Task: estimate the r2SCAN shifted to the HSE06 gap+SOC result for Pb2InBr5 (P21/c).
Answer: calculated absorption threshold measured from the band-gap energy 0.06 eV, optical absorption edge at 10 μm⁻¹ (direct transitions only) 2.90 eV, linear absorption coefficient (direct transitions, 589 nm) 0.00 per μm and ideal solar cell efficiency for a 0.5 μm thick absorber with direct absorption only 9.1 %

Task: estimate the r2SCAN shifted to the HSE06 gap+SOC result for RaSr2Po3 (P-3m1).
Answer: calculated absorption threshold measured from the band-gap energy 0.20 eV, optical absorption edge at 10 μm⁻¹ (direct transitions only) 2.18 eV, linear absorption coefficient (direct transitions, 589 nm) 7.7 per μm and ideal solar cell efficiency for a 0.5 μm thick absorber with direct absorption only 25.7 %

Q: What does r2SCAN shifted to the HSE06 gap give for Li2PdRhF8 (Cmmm)?
A: The calculated absorption threshold measured from the band-gap energy is 0.18 eV, the optical absorption edge at 10 μm⁻¹ (direct transitions only) is 2.47 eV, the linear absorption coefficient (direct transitions, 589 nm) is 0.93 per μm and the ideal solar cell efficiency for a 0.5 μm thick absorber with direct absorption only is 17.1 %.

Task: estimate the r2SCAN+U shifted to the HSE06 gap result for SrBi4Fe5O15 (P1).
Answer: calculated absorption threshold measured from the band-gap energy 0.11 eV, optical absorption edge at 10 μm⁻¹ (direct transitions only) 1.80 eV, linear absorption coefficient (direct transitions, 589 nm) 8.5 per μm and ideal solar cell efficiency for a 0.5 μm thick absorber with direct absorption only 29.0 %

Q: What does r2SCAN shifted to the HSE06 gap+SOC give for BiInTe (Pnma)?
A: The calculated absorption threshold measured from the band-gap energy is 0.01 eV, the optical absorption edge at 10 μm⁻¹ (direct transitions only) is 1.02 eV, the linear absorption coefficient (direct transitions, 589 nm) is 34 per μm and the ideal solar cell efficiency for a 0.5 μm thick absorber with direct absorption only is 12.6 %.

Q: What does r2SCAN shifted to the HSE06 gap give for La3O3Cl (R-3)?
A: The calculated absorption threshold measured from the band-gap energy is 0.21 eV, the optical absorption edge at 10 μm⁻¹ (direct transitions only) is 1.33 eV, the linear absorption coefficient (direct transitions, 589 nm) is 25 per μm and the ideal solar cell efficiency for a 0.5 μm thick absorber with direct absorption only is 25.4 %.

Q: What does r2SCAN+rVV10 shifted to the HSE06 gap give for ReH6Cl12 (P-1)?
A: The calculated absorption threshold measured from the band-gap energy is 0.04 eV, the optical absorption edge at 10 μm⁻¹ (direct transitions only) is 1.10 eV, the linear absorption coefficient (direct transitions, 589 nm) is 0.00 per μm and the ideal solar cell efficiency for a 0.5 μm thick absorber with direct absorption only is 14.6 %.

Q: What does r2SCAN shifted to the HSE06 gap give for CuMnScSe3 (P21/m)?
A: The calculated absorption threshold measured from the band-gap energy is 0.62 eV, the optical absorption edge at 10 μm⁻¹ (direct transitions only) is 2.59 eV, the linear absorption coefficient (direct transitions, 589 nm) is 2.6 per μm and the ideal solar cell efficiency for a 0.5 μm thick absorber with direct absorption only is 16.4 %.

Q: What does r2SCAN+rVV10 shifted to the HSE06 gap give for Ba2InGaSe5 (Cmc21)?
A: The calculated absorption threshold measured from the band-gap energy is 0.21 eV, the optical absorption edge at 10 μm⁻¹ (direct transitions only) is 3.03 eV, the linear absorption coefficient (direct transitions, 589 nm) is 0.32 per μm and the ideal solar cell efficiency for a 0.5 μm thick absorber with direct absorption only is 17.5 %.

Task: estimate the r2SCAN+U shifted to the HSE06 gap result for RaCe2VO5 (Immm).
Answer: calculated absorption threshold measured from the band-gap energy 0.04 eV, optical absorption edge at 10 μm⁻¹ (direct transitions only) 2.17 eV, linear absorption coefficient (direct transitions, 589 nm) 9.1 per μm and ideal solar cell efficiency for a 0.5 μm thick absorber with direct absorption only 31.3 %

Q: What does r2SCAN+rVV10 shifted to the HSE06 gap give for CeErSe3 (Cmcm) (remark: 4f levels left out)?
A: The calculated absorption threshold measured from the band-gap energy is 0.52 eV, the optical absorption edge at 10 μm⁻¹ (direct transitions only) is 3.38 eV, the linear absorption coefficient (direct transitions, 589 nm) is 3.1 per μm and the ideal solar cell efficiency for a 0.5 μm thick absorber with direct absorption only is 16.2 %.

Task: estimate the r2SCAN+rVV10 shifted to the HSE06 gap result for Rb3Sc3HfS8 (R-3m).
Answer: calculated absorption threshold measured from the band-gap energy 0.89 eV, optical absorption edge at 10 μm⁻¹ (direct transitions only) 3.47 eV, linear absorption coefficient (direct transitions, 589 nm) 0.00 per μm and ideal solar cell efficiency for a 0.5 μm thick absorber with direct absorption only 3.3 %